Simulation summary

| Compound | Case | Method | Remark | Electron trapping cross-section at room temperature, direct multiphonon mechanism, trap charge +3 before capture [cm²] |
|---|---|---|---|---|
| α-aluminum oxide | nitrogen incorporated on the oxygen sublattice (N$_{\mathrm{O}}$), spin-polarized, total moment 0 μB at charge state +3 and 1 μB at charge state +2 | DD-r2SCAN + one-dimensional multiphonon theory with HSE06 coupling | it has rearranged away from the named sites; a lower electronic state was found; from an extrapolated curve; other routes probably dominate; such values missed their lab check badly, and real capture can be far faster | 7.7e-17 |